Calculated properties

Rh5In4Ga (space group P4/mmm) | r²SCAN | theoretical energy gap 0.00 eV